Calculated properties

- hexagonal Ga2Si3O9 [P63/mcm]: r²SCAN, of the electrons alone, at long wavelengths birefringence 0.029, optical refractive index 1.795
- huntite-type LaSc3(BO3)4: HSE06, of the electrons alone, at long wavelengths birefringence 0.080, optical refractive index 1.814 [experiment: LaSc3(BO3)4 (phase not stated): refractive index 1.828 (single crystal, at 1000 nm, along x)]